Simulation summary

r2SCAN predicts that monoclinic Ca2Pd2Cu [C2/c, no. 15] has a partial DOS of Ca 3d states at E_F per eV and Ca atom of 0.23, a partial DOS of Pd 4d states at E_F per eV and Pd atom of 0.097 and a partial DOS of Cu 3d states at E_F per eV and Cu atom of 0.079. r2SCAN predicts that SrCu2GaS4 [I-42m] has a partial DOS of Sr 4d states at E_F per eV and Sr atom of 0.033, a partial DOS of Cu 3d states at E_F per eV and Cu atom of 0.53, a partial DOS of Ga 4s states at E_F per eV and Ga atom of 0.005, a partial DOS of Ga 4p states at E_F per eV and Ga atom of 0.034 and a partial DOS of S 3p states at E_F per eV and S atom of 0.30. r2SCAN+U predicts that MgMnSbO6 [P-31c] has a partial DOS of Mn 3d states at E_F per eV and Mn atom of 0.21, a partial DOS of Sb 5s states at E_F per eV and Sb atom of 0.001, a partial DOS of Sb 5p states at E_F per eV and Sb atom of 0.011 and a partial DOS of O 2p states at E_F per eV and O atom of 0.67. r2SCAN gives Ca2Pd2Au15 [R-3m] a partial DOS of Ca 3d states at E_F per eV and Ca atom of 0.20, a partial DOS of Pd 4d states at E_F per eV and Pd atom of 0.28 and a partial DOS of Au 5d states at E_F per eV and Au atom of 0.086. r2SCAN gives orthorhombic Sc2NiPt3 [Cmmm, no. 65] a partial DOS of Sc 3d states at E_F per eV and Sc atom of 0.26, a partial DOS of Ni 3d states at E_F per eV and Ni atom of 0.35 and a partial DOS of Pt 5d states at E_F per eV and Pt atom of 0.20. r2SCAN predicts that MgRu4Sn3 [I4/mmm] has a partial DOS of Ru 4d states at E_F per eV and Ru atom of 0.43, a partial DOS of Sn 5s states at E_F per eV and Sn atom of 0.014 and a partial DOS of Sn 5p states at E_F per eV and Sn atom of 0.11. r2SCAN gives rhombohedral LaFe2Si [R-3m, no. 166] a partial DOS of La 5d states at E_F per eV and La atom of 0.36, a partial DOS of La 4f states at E_F per eV and La atom of 0.034, a partial DOS of Fe 3d states at E_F per eV and Fe atom of 0.46 and a partial DOS of Si 3p states at E_F per eV and Si atom of 0.31. r2SCAN+rVV10 gives FeSe2F2 [Cmmm] a partial DOS of Fe 3d states at E_F per eV and Fe atom of 0.98, a partial DOS of Se 4p states at E_F per eV and Se atom of 0.56 and a partial DOS of F 2p states at E_F per eV and F atom of 0.018. r2SCAN predicts that orthorhombic Y5Sc3 [Cmmm, no. 65] has a partial DOS of Y 4d states at E_F per eV and Y atom of 1.21 and a partial DOS of Sc 3d states at E_F per eV and Sc atom of 0.90. r2SCAN gives orthorhombic HfRhZn2 [Pmmn, no. 59] a partial DOS of Hf 5d states at E_F per eV and Hf atom of 0.69, a partial DOS of Rh 4d states at E_F per eV and Rh atom of 0.29 and a partial DOS of Zn 3d states at E_F per eV and Zn atom of 0.010. r2SCAN gives hexagonal Hf4SiC2As [P-6m2, no. 187] a partial DOS of Hf 5d states at E_F per eV and Hf atom of 0.50, a partial DOS of Si 3p states at E_F per eV and Si atom of 0.11, a partial DOS of C 2p states at E_F per eV and C atom of 0.041, a partial DOS of As 4s states at E_F per eV and As atom of 0.005 and a partial DOS of As 4p states at E_F per eV and As atom of 0.21. r2SCAN gives tetragonal La2MgPt3P4 [P-4m2, no. 115] a partial DOS of La 5d states at E_F per eV and La atom of 0.32, a partial DOS of La 4f states at E_F per eV and La atom of 0.094, a partial DOS of Pt 5d states at E_F per eV and Pt atom of 0.25 and a partial DOS of P 3p states at E_F per eV and P atom of 0.22. r2SCAN gives tetragonal HfRh2Pt [P4/mmm, no. 123] a partial DOS of Hf 5d states at E_F per eV and Hf atom of 0.22, a partial DOS of Rh 4d states at E_F per eV and Rh atom of 0.68 and a partial DOS of Pt 5d states at E_F per eV and Pt atom of 0.39. r2SCAN predicts that hexagonal Y5Ge3 [P63/mcm, no. 193] has a partial DOS of Y 4d states at E_F per eV and Y atom of 0.70, a partial DOS of Ge 4s states at E_F per eV and Ge atom of 0.005 and a partial DOS of Ge 4p states at E_F per eV and Ge atom of 0.066. r2SCAN gives orthorhombic CaLa3Au2 [Pmc21, no. 26] a partial DOS of Ca 3d states at E_F per eV and Ca atom of 0.67, a partial DOS of La 5d states at E_F per eV and La atom of 1.27, a partial DOS of La 4f states at E_F per eV and La atom of 0.16 and a partial DOS of Au 5d states at E_F per eV and Au atom of 0.078. r2SCAN predicts that Sc6TiRh5 [Cmmm] has a partial DOS of Sc 3d states at E_F per eV and Sc atom of 0.30, a partial DOS of Ti 3d states at E_F per eV and Ti atom of 0.47 and a partial DOS of Rh 4d states at E_F per eV and Rh atom of 0.18.